Simulation summary

amorphous InGaZnO4, Zn atom (bonded to 4 O; 2.48 Å from the defect) at interstitial H (charge -1; as a hydroxyl; nearest metals Zn at 2.5 Å, Ga at 2.6 Å, Ga at 2.6 Å, Zn at 2.7 Å and In at 3.0 Å) / DFT-r2SCAN (remark: not checked against measurements; a learned potential made the glass; it may ionize in a larger cell; metals trap two of the electrons, and in HSE06 such forms are almost never as stable as charge +1; includes a lasting rearrangement of the glass; without the cell's charged background, about 0.2 eV higher per unit of positive charge; with the core hole its sign may differ) / initial-state Zn 1s binding-energy shift (relative to its element's mean in the defect-free film) -0.08 eV / initial-state Zn 1s binding-energy shift (relative to the same atom without the defect) 0.23 eV
amorphous InZnO_x (In/Zn = 1/3), Zn atom (bonded to 4 O; 3.35 Å from the defect) at an O vacancy holding one H (charge +1; as H on metal; the missing O was bonded to 2 In and 1 Zn; nearest metals Zn at 1.8 Å, In at 2.1 Å, Zn at 2.7 Å, In at 2.7 Å and Zn at 2.9 Å) / DFT-r2SCAN (remark: not checked against measurements; a learned potential made the glass; includes a lasting rearrangement of the glass; without the cell's charged background, about 0.2 eV higher per unit of positive charge; with the core hole its sign may differ) / initial-state Zn 1s binding-energy shift (relative to its element's mean in the defect-free film) 0.37 eV / initial-state Zn 1s binding-energy shift (relative to the same atom without the defect) -0.09 eV